Computed values

Crystal, Symmetry, System, Functional, Remark, Result, measured
TaCo4Ag, "F-43m, #216", "neutral V_Ag defect, calculated in a cell of 24 atoms", PBEsol+DMFT, -, long-time d-shell moment in the paramagnet (maximum over sites) 0.504 μB; largest instantaneous d-shell moment m_inst 1.523 μB, -
In5SnSb2AsTe, "P1, #1", -, HSE06, doubtful: it includes the strain energy of another functional's geometry, ΔE_mix vs. P1 In5SnSb3Te and P1 In5SnAs3Te 3.262 meV/atom, -
Cd4Zn2Se5Te, "P3m1, #156", -, HSE12s, -, calculated widest gap in the density of states around EF 0.826 eV; calculated energy of the lowest unoccupied state relative to the highest occupied state 0.826 eV, -
ScZrIn, "I4mm, #107", -, MACE-MPA-0 (machine-learned potential), doubtful: it relaxed to a cell whose proportions differ from the given one's by over 8%, lowest q = 0 optical phonon frequency ν_opt (minus sign if imaginary) 103.3 cm⁻¹, -
In3Ga2AsNSb3, P1, -, r2SCAN, -, calculated density 5.884 g/cc; mean distance to the closest neighbouring atom 2.341 angstrom; cell length a 5.999 angstrom; length of lattice vector b 7.267 angstrom; c 7.284 angstrom; mean shortest distance from N to any other atom 1.965 angstrom, -
(010)-oriented Fe3B surface, "Pnma, #62", d_slab = 16.3 Å, PBEsol, -, surface energy γ 3.35 J m⁻², -
TiMo4S8Se2, -, sheet, HSEsol, -, calculated widest gap in the density of states around EF 1.095 eV; calculated energy of the lowest unoccupied state relative to the highest occupied state 0.315 eV, -
Ba5As2P, "Ama2, #40", -, r2SCAN, -, formation energy per atom -1.21 eV/atom, -
Ca3V2O8, C2/m, "Pd substituting for Ca (site 1 of 2), 1 in 12", PBEsol, -, net spin magnetic moment per cell 2 μB; max. atomic spin moment ms 1.203 μB, -
Au4InGa2, R-3m, "(10-11) surface, 7.3 Å film", LDA, -, calculated electronic band gap 0.00 eV, -
CdAl4SbAsP2Se, "Pm, #6", -, r²SCAN+D3(BJ), doubtful: it includes the strain energy of another functional's geometry, ΔE_mix vs. Pm CdAl4SbAs3Se and Pm CdAl4SbP3Se -0.283 meV/atom, -
Mg2YBiO6, "R3, #146", "W_Bi defect, 1 out of 4", r2SCAN, -, calculated widest gap in the density of states around EF 2.018 eV; calculated energy of the lowest unoccupied state relative to the highest occupied state 0.000 eV, -
(10-10)-oriented FeCo8Ni3 surface, "P-31m, #162", d_slab = 3.7 Å, r2SCAN, -, net magnetic moment μ 1.78 Bohr magnetons per atom, -
WMoC, "P-3m1, #164", -, MACE-MPA-0 (machine-learned potential), -, lowest q = 0 optical phonon frequency ν_opt (minus sign if imaginary) 61.11 cm⁻¹, -
In2Al3As3Sb2, Imm2, "neutral Sb-on-Al antisite (site 3 of 3), 50-atom cell, from the pure elements", rev-vdW-DF2, doubtful: it includes the strain energy of another functional's geometry, defect formation enthalpy ΔHf 2.10 eV, -
MgGa6Al, "P4/mmm, #123", "neutral V_Al defect, relative to the pure elements, supercell of 32 atoms", HSE06, doubtful: it includes the strain energy of another functional's geometry, defect formation enthalpy ΔHf -0.13 eV, -
antifluorite Mg2Si, -, -, HSE06, -, calculated electronic band gap 0.58 eV, "band gap 0.77 eV (antifluorite, 0 K)"
KO2Cl, "Cmcm, #63", "Br_Cl defect, 1 out of 8", r²SCAN0, -, calculated widest gap in the density of states around EF 4.781 eV; calculated energy of the lowest unoccupied state relative to the highest occupied state 4.781 eV, -
NaLiBa2Nb4O12, "I4/mmm, #139", -, SevenNet-l3i5 (machine-learned potential), -, bulk modulus B 117 GPa, -
MgIr2O6, P42/mnm, "(001) surface, 13.9 Å film", r2SCAN, -, surface energy γ 2.42 J m⁻², -
Ba2Sr3Ga5Sn, P-6m2, "In substituting for Sn, 1 in 4", r2SCAN, -, cell length a 5.869 angstrom; c 10.71 angstrom; average bond length at the dopant site (5 nearest neighbors) 3.460 angstrom; volumetric strain based on volume per atom 0.419 %, -
Ag2HgI4, "I-42m, #121", -, GAM, doubtful: it includes the strain energy of another functional's geometry, formation energy per atom -0.43 eV/atom, -
LiNiPO4, "Cmcm, #63", "Ge_P defect, 1 out of 6", r2SCAN, -, max. atomic spin moment ms 1.796 μB, -
NbMoAs4, "P2/m, #10", -, PBEsol, -, D(E) averaged from about 0.4 eV below to about 0.4 eV above EF 0.362 states/eV per atom, -
Zr8Ni15PdSb8, "P3m1, #156", -, r²SCAN+rVV10, -, D(E) averaged from about 0.4 eV below to about 0.4 eV above EF 0.586 states/eV per atom, -
Pt2SSe3, Pm, "sheet, 1 layer", PET-MAD-S 1.6 (machine-learned potential), doubtful: it includes the strain energy of another functional's geometry, formation energy per atom -0.42 eV/atom, -
ErCuGe, "P63mc, #186", -, PBEsol, -, calculated electronic band gap 0.00 eV, -
V3Cr5, "Cmmm, #65", -, HSE06, -, D(E) averaged from about 0.4 eV below to about 0.4 eV above EF 0.567 states/eV per atom, -
TaMoS3Se, "P1, #1", "Cr_Mo defect (next to 3 S and 3 Se), 1 out of 4", r²SCAN+rVV10, doubtful: it includes the strain energy of another functional's geometry, ΔE_sub 0.62 eV, -
SrAsO3, "C2/m, #12", -, SevenNet-l3i5 (machine-learned potential), -, maximum zone-centre phonon frequency ω_max of the modelled cell 616.1 cm⁻¹, -
(11-20)-oriented Y2CN2O2 surface, "P-3m1, #164", d_slab = 9.2 Å, HSE12, -, IP 5.50 eV, -
orthorhombic WP2, -, -, r²SCAN+SOC, -, D(E) averaged from about 0.4 eV below to about 0.4 eV above EF 0.169 states/eV per atom, -